Formula	System	Functional	Remark	Result
pristine NiSi(010) in the Pnma setting with b as the smallest lattice parameter	Cl atom (in Cl3Ta; bonded to Ta, and to Ni of the surface; one of 2 alike) of reacted TaCl5 (split into Cl3Ta (on Ni and Si) and 2 × Cl (on Si)), coverage 0.89 per nm²	PBEsol ΔSCF on r2SCAN+rVV10 geometries	not checked against measurements; the thin slab distorts; the surface is metastable, as it has a lower form; other products may be lower	Cl 2p3/2 binding energy shift relative to the average over inequivalent Cl atoms bonded to Ta in gas-phase TaCl₅, with the adsorbate-free surface's work function added -1.96 eV
hydroxylated α-cristobalite SiO₂(101) (single silanols, 4.9 OH/nm²)	Cl atom (in ClH2HfO2; bonded to Hf; accepting an H bond from O) of the adsorbed product of the step O-HfCl2(OH)* + H2O → O-HfCl(OH)2* + HCl (earlier: HfCl4 binds at O-H and loses Cl as HCl, then H2O replaces the grafted group's Cl with OH, releasing HCl), coverage 0.61 per nm²	PBEsol ΔSCF on r2SCAN+rVV10 geometries	not checked against measurements; the product may have lower forms	Cl 2p3/2 BE shift (reference: Cl attached to Hf in HfCl₄ vapor) -1.19 eV
amorphous HfO2 with 6.7 OH per nm²	Cl atom (in C3H7Cl2Si; bonded to Si; one of 2 alike) of reacted Si(nPr)Cl3 (split into C3H7Cl2Si (on O) and Cl (on Hf)), coverage 0.84 per nm²	r2SCAN ΔSCF on r2SCAN+rVV10 geometries	not checked against measurements; one small patch, and a learned potential made the glass; other products may be lower	core-level Cl 2p3/2 binding-energy shift (relative to Cl bonded to Si in gaseous Si(nPr)Cl3) -1.55 eV; initial-state part of the Cl 2p3/2 shift (relative to Cl bonded to Si in gaseous Si(nPr)Cl3) -0.68 eV; final-state (screening) part of the Cl 2p3/2 shift (relative to Cl bonded to Si in gaseous Si(nPr)Cl3) -0.87 eV
bare alpha-Al₂O₃ (0001)	Cl atom (bonded to Mo, and to Al of the surface; one of 2 alike) of intact adsorbed MoOCl4, coverage 0.73 per nm²	PBEsol ΔSCF on r2SCAN+rVV10 geometries	not checked against measurements; partly dissociated, with a bond stretched by over 18%; a bond of the surface opens	Cl 2p3/2 BE shift (reference: Cl attached to Mo in MoOCl₄ vapor) -1.39 eV
Ir(111) with one fcc-bound O atom per four top-layer Ir atoms (2×2 periodicity)	Cl atom (bonded to Cl, and to Ir of the surface) of intact adsorbed Cl2, coverage 0.98 per nm²	PBEsol ΔSCF on r2SCAN+rVV10 geometries	not checked against measurements; at best metastable, as a reacted form is lower	Cl 2p3/2 binding energy plus the adsorbate-free surface's work function, minus the same level's binding energy for Cl bonded to Cl in gas-phase Cl₂ -3.75 eV
clean Ru(0001) surface	Cl atom (bonded to 3 Ru of the surface) of reacted SiMeCl3 (split into CH3Cl2Si (on Ru) and Cl (on Ru)), coverage 0.99 per nm²	PBEsol ΔSCF on r2SCAN+rVV10 geometries	not checked against measurements; other products may be lower	core-level Cl 2p3/2 binding-energy shift (relative to Cl bonded to Si in gaseous SiMeCl3, after adding the adsorbate-free surface's work function) -2.10 eV
Mo(110), with half a layer of O in threefold hollows (2×1)	Cl atom (bonded to Ti; one of 2 alike) of intact adsorbed TiCl4, coverage 0.89 per nm²	PBEsol ΔSCF on r2SCAN+rVV10 geometries	not checked against measurements; partly dissociated, with a bond stretched by over 18%; at best metastable, as a reacted form is lower	Cl 2p3/2 binding energy shift relative to Cl bonded to Ti in gas-phase TiCl₄ (work function of the adsorbate-free surface added) -2.89 eV
pristine β-Si₃N₄(10-10)	Cl atom (in Cl2Hf; bonded to Hf, and to Si of the surface) of reacted HfCl4 (split into Cl2Hf (on N and Si) and 2 × Cl (on Si)), coverage 0.76 per nm²	HSE06 ΔSCF on r2SCAN+rVV10 geometries	not checked against measurements; other products may be lower	Cl 2p3/2 BE shift (reference: Cl attached to Hf in HfCl₄ vapor) 0.35 eV
bare amorphous InGaZnO4	Cl atom (bonded to Si, and to Zn of the surface) of intact adsorbed SiCl4, coverage 0.86 per nm²	HSE06 ΔSCF on r2SCAN+rVV10 geometries	not checked against measurements; one small patch, and a learned potential made the glass; at best metastable, as a reacted form is lower	Cl 2p3/2 BE shift (reference: Cl attached to Si in SiCl₄ vapor) -1.08 eV
pristine p(2×2)-reconstructed Si(100) with buckled dimers	Cl atom (bonded to Si, and to Si of the surface) of intact adsorbed Si2Cl6, coverage 0.85 per nm²	HSE06 ΔSCF on r2SCAN+rVV10 geometries	not checked against measurements; at best metastable, as a reacted form is lower	Cl 2p3/2 BE shift (reference: Cl attached to Si in Si₂Cl₆ vapor) -1.44 eV